Simulation summary

According to LAK on r2SCAN geometries, a Zn atom (bonded to 4 O; 3.96 Å from the defect) at interstitial H (charge +1; as a hydroxyl; nearest metals Zn at 2.5 Å, In at 2.5 Å, In at 2.8 Å, In at 2.9 Å and Ga at 2.9 Å) in amorphous 3:1:2 indium-gallium-zinc oxide (remark: such values missed their lab check; a learned potential made the glass) has a ⁶⁷Zn quadrupole coupling C_Q (eQV_zz/h) of 16.8 MHz.
According to RPBE ΔSCF on r2SCAN+rVV10 geometries, a C atom (in C2H6In; bonded to 3 H and In; one of 2 alike) of the adsorbed product of the step InMe3 → InMe2* + Me* on half-monolayer (2×1) phase of O in triply coordinated sites on W(110) (adsorption density 0.88 nm⁻²) (remark: its lab check passed, but had no case like this; the product may have lower forms) has a C 1s binding energy (referenced to the Fermi level, calibrated to one measured line) of 283.25 eV.
At the r2SCAN meta-GGA level, Ag replacing Si at the (112)[1-10] STGB in C11b MoSi2 (solute concentration at the boundary of 1 atom/0.82 nm²) (remark: not checked against measurements) shows a change in Griffith work of interfacial separation per solute atom (Rice-Wang, negative if embrittling), solute at the energetically preferred site on either fracture surface of -1.31 eV, a change in ideal work of separation per area, solute in its most stable free-surface site on either side of -0.26 J/m² and a segregation energy at the free surface for the solute in its preferred site on either fracture surface, zero at a substitutional site in bulk MoSi2 (negative = segregates) of -2.22 eV.
According to RPBE//rev-vdW-DF2, CH adlayer on the Rh(100) surface (cell cross-section 1.16 nm^2) has an adsorbate formation energy averaged over the layer, 10.3 nm⁻², with chemical potentials set by CH4(g) and H2(g) of 1.20 eV, an adsorbate formation energy averaged over the layer, 12.0 nm⁻², with chemical potentials set by CH4(g) and H2(g) of 1.40 eV and an adsorbate formation energy averaged over the layer, 13.8 nm⁻², with chemical potentials set by CH4(g) and H2(g) of 1.61 eV.
At the r2SCAN meta-GGA level, an O atom (bonded to 4 In; to 3 In and 1 Ga without the defect; 2.98 Å from the defect) at an O vacancy with one H 6.0 Å away (charge -1; as H on metal; the missing O was bonded to 1 In and 2 Ga; the metals nearest to the vacant site are In at 2.0 Å, Zn at 2.3 Å, Ga at 2.5 Å, Ga at 3.0 Å and In at 3.1 Å) in amorphous 2:3:1 indium-gallium-zinc oxide (remark: not checked against measurements; a learned potential made the glass; it may ionize in a larger cell; metals trap two of the electrons, and in HSE06 such forms are almost never as stable as charge +1; without the cell's charged background, about 0.2 eV higher per unit of positive charge; with the core hole its sign may differ) shows a ΔE_B(O 1s, initial state) with respect to the pristine-film O average of -0.54 eV and an initial-state O 1s core-level shift (CLS) from the same atom's binding energy in the pristine structure of -0.28 eV.
At the transition-state theory on HSE06-D3(BJ)//r2SCAN+rVV10 level, the reaction Te (adatom) + Sb (top layer) → Te (top layer) + Sb (adatom) (an adatom's exchange into the top layer) on clean GaSb(110) (1.58 nm² cell) (remark: not checked against measurements) shows a log10(k/s⁻¹) at 400 °C of 7.7, a log10(k/s⁻¹) at 550 °C of 8.7 and a log10(k/s⁻¹) at 700 °C of 9.3.
According to r2SCAN meta-GGA, an Li atom occupying an Cu site in amorphous Cu50Ta50 (averaged over sites) (remark: not checked against measurements; a learned potential made the glass; only 1 site gave a value; sites were chosen for an easy hop of the host's atom) has an E_m (hop into adjacent Cu vacancy) of 0.62 eV.
At the HSE06 on r2SCAN geometries level, a Ga atom (bonded to 5 O; 3.73 Å from the defect) at an O vacancy with one H 4.0 Å away (charge -1; as H on metal; the missing O was bonded to 2 Ga and 2 Zn; the metals nearest to the vacant site are Ga at 1.3 Å, Zn at 1.8 Å, Zn at 2.0 Å, Zn at 3.1 Å and Ga at 3.6 Å) in amorphous 1:3:6 indium-gallium-zinc oxide (remark: such values missed their lab check; a learned potential made the glass; metals trap two of the electrons, and in HSE06 such forms are almost never as stable as charge +1; includes a lasting rearrangement of the glass) shows a quadrupole interaction constant C_Q of the ⁷¹Ga nucleus of 8.6 MHz.
At the ωB97M-V/SMD//B3LYP-D4 level, the first transition state in the aqueous cleavage of the Si-O bond of SiF2-O in the ring SiF2O(SiH2O) (a cluster model of strained SiO2) by HF with H3O⁺ (3 further explicit waters, etchant at 1 mol/L, its parts already together, associative path; at this point: Si-F forms and H transfer) shows a Si(central)–O(leaving) Wiberg index of 0.71, an IAO charge on the central Si atom of 2.02 e, a partial charge on the leaving oxygen from intrinsic atomic orbital analysis of -1.03 e and a Wiberg bond index (WBI) for the incipient Si–F bond of 0.13.
At the HSE06 ΔSCF on r2SCAN geometries level, carbon on the sulfur site adjacent to tungsten on the molybdenum site in 2H-moly disulfide (space group P6_3/mmc) (2H polytype, at the measured lattice, charge 0, atom: W with 1 C at 2.02 Å and 5 S at 2.40 to 2.44 Å, part of the defect) (remark: such values missed their lab check, which had only other elements) shows a W 4f core-level shift with respect to W_Mo in the 0 charge state of -0.17 eV.
At the r2SCAN on r2SCAN+rVV10 geometries level, an N atom (bonded to 2 C and Si, and to Hf of the surface; one of 2 alike) of intact adsorbed SiH2(NEt2)2 on hydroxylated m-HfO2(-111) with terminal and bridging OH coverages of 2.3 and 2.3 nm⁻² (adsorption density 0.57 nm⁻²) shows a N Bader charge (ground state) of -1.42 e, a N Bader charge (core-hole state, incl. hole charge) of -1.28 e, an adsorbate's uptake of Bader electrons in response to core ionisation (overstates the charge transfer) of 0.20 and a range (max − min) of N 1s shifts over like atoms in the initial-state approximation of 0.19 eV.
At the HSE06 on r2SCAN geometries level, an In atom (bonded to 6 O and 1 H; to 6 O without the defect; 2.26 Å from the defect) at interstitial H (charge -1; as H on metal; nearest metals Ga at 1.6 Å, In at 2.3 Å, Zn at 2.7 Å, In at 2.8 Å and In at 3.3 Å) in amorphous In-Ga-Zn oxide (In:Ga:Zn = 3:2:1) (remark: such values missed their lab check, which had only other elements; a learned potential made the glass; usually not the lowest form at this charge) shows a ¹¹⁵In nuclear quadrupole coupling constant (C_Q) of -207 MHz.
According to PBEsol ΔSCF on r2SCAN+rVV10 geometries, a Cl atom (bonded to In of the surface) of the adsorbed product of the step MoO2Cl2 → MoO2Cl* + Cl* on bare, unpassivated (110) InAs (adsorption density 0.64 nm⁻²) (remark: not checked against measurements; the product may have lower forms) has a ΔBE(Cl 2p3/2) vs. Cl bonded to Mo in MoO2Cl2(g) of -4.08 eV.
At the rev-vdW-DF2 level, Al(CH3)2Cl* → Al(CH3)Cl* + CH3* over NiAl(110) terminated by Al and Ni, CH3 precoverage 7.5 nm⁻² (cell cross-section 0.94 nm^2) (remark: the layer has a lower arrangement that the search missed; the barrier may be far too high, as the path may not begin at the reactant's lowest pose; the saddle has no imaginary mode on a rigid slab; the layer rearranges into a higher form than its reference, and a lower one may exist) shows an aluminum-carbon distance in the activated complex (bond being broken) of 3.09 angstrom, a net atomic Bader charges summed over the adsorbate in the transition state of -0.15 e and a ZPE correction to the forward barrier of 0.02 eV.
According to rev-vdW-DF2//r2SCAN+rVV10, the etch step *NH + HI(g) → I (held as an anion, near the surface but with no covalent bond to it) + *NH-H (HI splitting its H-I bond) on (10-10) surface of GaN with one NH2 bonded to each outermost gallium atom and one H to each outermost nitrogen atom (supercell cross-section 0.99 nm²) (remark: not checked against measurements; other bonds change too) has an energy change on forming the product from the separated reactants of -1.69 eV.
According to PBEsol on HSE06 geometries, Ta on Hf's site in HfZrO4 (space group Pc) (polar orthorhombic phase, Hf and Zr in alternate (001) planes, charge -1, spin 1, about C1 symmetry, nucleus: O with 1 Hf at 2.09 Å, 1 Zr at 2.10 Å and 1 Ta at 2.11 Å, 2.11 Å from the atom with the most spin) has an isotropic hyperfine interaction with the oxygen-17 nucleus of 3.42 MHz, an anisotropic ¹⁷O hyperfine coupling constant b (A∥ = a + 2b) of 0.81 MHz, an e²qQ/h for ¹⁷O of 1.81 MHz and a net spin within the atom's Voronoi cell of 0.056 electrons.
According to rev-vdW-DF2, the band of the umbrella of CH3 bonded to N (one mode per cell) at the reacting site before the step SiMe3* → SiMe2* + Me* (earlier: SiMe3(NMe2) dissociates at its bond to NMe2) on clean Al(111) surface (supercell cross-section 1.1 nm²) (remark: such values missed their lab check in r2SCAN+rVV10) has a band position (harmonic approximation) of 1373 1/cm.
According to PBE0-D3(BJ)/SMD//B3LYP-D4, the aqueous cleavage of the B-O bond of B(OH)F-OSi(OH)3 (a cluster model of borosilicate glass) by F⁻ with NH4⁺ (3 further explicit waters, etchant at 1 mol/L, its parts already together, associative path) (remark: this method missed its lab check; no saddle was found, so a constrained structure stands in for it) has a free energy of the third transition state (B-O bond breaking) with respect to the isolated reactants at 25 °C of 48.7 kJ mol⁻¹.
According to ωB97X-D3(BJ), Co(acac)2 + SiHCl3 → Co(SiCl3)(acac) + Hacac (gas-phase silylation) (Hacac: acetylacetone (enol), acac: acetylacetonate) has a molar reaction entropy Δ_rS at T = 298 K and p = 1 bar of 36.1 J/(mol K) and a ΔZPE of reaction of 5.2 kJ mol⁻¹.
According to optB88-vdW//rev-vdW-DF2, CH(ads) on N-precovered Ir(111) with an N areal density of 3.9 × 10^14 cm⁻² (cell cross-section 1.03 nm^2) (remark: the same calculation in rev-vdW-DF2 missed its lab check on clean surfaces) has a formation energy relative to CH4(g) and H2(g) of 0.91 eV and a coverage-induced change in adsorption energy from the clean surface (positive if weaker) of 0.42 eV.
At the r2SCAN+rVV10 level, a HfSSe (S-Hf-Se from the bottom) on SnS2 bilayer sliding from AbC AbC to AbC BcA stacking (bottom-up stacking notation, uppercase anions, strained into a commensurate 1×1 cell) (remark: not checked against measurements) shows an E_b in AbC AbC stacking of 16.32 meV/Å^2, a sliding barrier starting from the AbC AbC stacking configuration of 20.48 meV per unit cell, a ΔE_b/A for sliding out of AbC AbC stacking of 1.755 meV/Å^2, a barrier to interlayer sliding from the AbC BcA stacking order of 8.32 meV per unit cell and a peak interlayer shear stress (AbC AbC start) of 373 MPa.
At the r2SCAN+rVV10 level, the band of the antisymmetric C-H stretch of CH3 bonded to C (4 modes per cell) at the reacting site after the step O-H* + Hf(MeCp)2Me(OMe) → O-Hf(MeCp)2Me* + MeOH on low-cristobalite SiO2(101) (single-silanol coverage: 4.9 nm⁻²) (supercell cross-section 1.6 nm²) (remark: the product may have lower forms) shows an average length of the stretching bonds of 1.093 angstrom and a Cartesian spring constant between the bonded atoms along the internuclear axis of 29.9 eV/Å².
According to HSE06 on r2SCAN geometries, Li interstitial at the Ga core of the perfect 60° dislocation in gallium monophosphide (space group F-43m) (Burgers vector 1/2⟨110⟩, line along ⟨110⟩, glide plane (111), core structure: glide set, with a 5/7 ring and a single period, one defect per 15.4 Å of line) (remark: not checked against measurements; includes the potential of a charged line, which depends on the cell) has a charge transition level ε(+1/0) at the dislocation core, relative to the bulk VBM of 1.06 eV and a charge transition level ε(0/-1) at the dislocation core, relative to the bulk VBM of 1.08 eV.
At the PBEsol on r2SCAN geometries level, the recoil ejection of SiI from the surface of Si(100)-(2×1):H surface (one H per dimer atom) after substitution of I for H at 6.8 sites/nm² (surface-normal impulse toward the vacuum on all of SiI, linked to the slab by 3 Si–Si bonds, its Si located 2.45 Å below the uppermost atom, 1.18 nm² cell at 0 K) (remark: the same calculation in r2SCAN missed its lab check on differences between elements' cohesive energies) shows a neutral SiI removal energy at frozen geometry of 5.96 eV.
According to r2SCAN meta-GGA, an O atom (bonded to 3 Ga; 2.57 Å from the defect) at an O vacancy holding one H (charge -1; as H on metal; the missing O was bonded to 3 Ga; nearest metals Ga at 2.0 Å, Ga at 2.2 Å, Ga at 2.2 Å, Ga at 3.4 Å and In at 3.5 Å) in amorphous In-Ga oxide (In:Ga = 1:5) (remark: not checked against measurements; a learned potential made the glass; it may ionize in a larger cell; metals trap two of the electrons, and in HSE06 such forms are almost never as stable as charge +1; without the cell's charged background, about 0.2 eV higher per unit of positive charge; with the core hole its sign may differ) has a ΔE_B(O 1s, initial state) with respect to the pristine-film O average of 0.31 eV and an initial-state O 1s core-level shift (CLS) from the same atom's binding energy in the pristine structure of 0.43 eV.
At the HSE06 on r2SCAN geometries level, a Ga atom (bonded to 6 O; 3.90 Å from the defect) at an O vacancy with one H 2.6 Å away (charge -1; as H on metal; the missing O was bonded to 1 In, 1 Ga and 1 Zn; the metals nearest to the vacant site are In at 1.5 Å, Ga at 1.6 Å, Ga at 2.6 Å, Ga at 3.5 Å and Ga at 3.6 Å) in amorphous-phase InGaZnO4 (remark: such values missed their lab check; a learned potential made the glass; the structure isn't a minimum in HSE06; metals trap two of the electrons, and in HSE06 such forms are almost never as stable as charge +1) shows a quadrupole interaction constant C_Q of the ⁷¹Ga nucleus of 12.1 MHz.
At the ωB97M-V/SMD//B3LYP-D4 level, Si–O bond cleavage in Si(OSiH3)2(OH)-OH (a cluster model of SiO2) by aqueous F⁻ in the presence of NH4⁺ (associative route in 1 M pre-associated etchant with 3 extra explicit solvent waters) (remark: this method missed its lab check) shows a free energy of the pre-reaction complex with respect to the isolated reactants at 25 °C of 10.8 kJ mol⁻¹, a ΔG‡(TS1) vs. separated reactants (Si–F formation, 25 °C) of 35.8 kJ mol⁻¹, a Gibbs free energy of the first intermediate (adduct) relative to the separated reactants at 25 °C of 21.2 kJ mol⁻¹, a free energy of the second transition state (2 hydrogen transfers) with respect to the isolated reactants at 25 °C of 61.0 kJ mol⁻¹, a second-intermediate free energy referenced to the free reactants (adduct, 25 °C) of 52.0 kJ mol⁻¹ and a ΔG(separated reactants → adduct IM3) at 25 °C of 55.0 kJ mol⁻¹.
According to LDA on r2SCAN+rVV10 geometries, a short-circuited Pt(111)/wurtzite AlN(0001)/Pt(111) capacitor (8 cation planes thick, fcc Pt strained to fit the film, single domain, with 1/3 O added for each outermost cation at its top interface, polarized away from the top interface) (remark: not checked against measurements; an electrode reconstructed; an interface reacted; an electrode reconstructed in the reference capacitor) has an n-type Schottky barrier shift at the top interface with respect to the stoichiometric case of -0.15 eV.
At the scalar-relativistic MP2 level, a free pair of neutral lanthanum and lead atoms (state: lowest found, energy reference: free atoms) (remark: not checked against measurements) shows an energy relative to the separated atoms at R = 1.1 Å of 251.1 eV.
According to HSE06 on r2SCAN geometries, a Zn atom (bonded to 4 O; 3.64 Å from the defect) at an O vacancy (charge 0; the missing O was bonded to 1 In, 1 Ga and 1 Zn; nearest metals Ga at 1.7 Å, Zn at 1.9 Å, In at 2.4 Å, Zn at 3.0 Å and Zn at 3.5 Å) in amorphous 4:2:3 indium-gallium-zinc oxide (remark: such values missed their lab check; a learned potential made the glass) has a ⁶⁷Zn quadrupole coupling C_Q (eQV_zz/h) of 27.0 MHz.
At the rev-vdW-DF2 level, the reaction Ru(PhEt)(chd)* → Ru(PhEt)* + chd* on Ru(0001) precovered with 0.6 PhEt per nm² (1.59 nm² cell, PhEt: ethylbenzene, chd: 1,3-cyclohexadiene) (remark: the barrier may be too high, as the path starts above the reactants' lowest state; further bonds break past the saddle) shows a ruthenium-carbon distance in the activated complex (bond being broken) of 4.63 angstrom, an absolute value of the transition-state imaginary frequency, frozen slab of 227 1/cm, a net atomic Bader charges summed over the adsorbate in the transition state of -0.48 e and a ZPE correction to the forward barrier of -0.20 eV.
According to harmonic transition-state theory on rev-vdW-DF2, the reaction MoCp2Cl2* → Mo(cyclo[CCHCHCHCH])CpCl2* + H* on Mo(110) precovered with 9.1 NH per nm² (cell cross-section 1.75 nm^2) (remark: this method missed its lab check on clean surfaces' barriers; the layer rearranges into a higher form than its reference, and a lower one may exist; an adsorbed state may be short-lived; the layer has a lower arrangement that the search missed; the barrier may be too low, as DFT didn't follow the whole path; may be too fast, as any rise to the separated fragments isn't counted) has a log10 of the forward rate constant in s⁻¹ at 200 °C of 10.4, a log10 of the forward rate constant in s⁻¹ at 300 °C of 10.6 and a log10 of the forward rate constant in s⁻¹ at 400 °C of 10.8.